Simulation summary

GGA-PBEsol predicts that NiCuBa₂Ge₆ [Amm2, orthorhombic] (at 2 GPa) has a volume of 19.6 Å³/atom.